LiYBaSe3 (space group P21/m)
functional: PBEsol
mean distance from Li to its 6 nearest neighbours: 2.630 Å

ordered Na1.5Li0.5MnBr2Cl2 (space group Pm)
functional: r2SCAN
mean distance from Li to its 6 nearest neighbours: 2.682 Å
mean distance from Na to its 6 nearest neighbours: 2.869 Å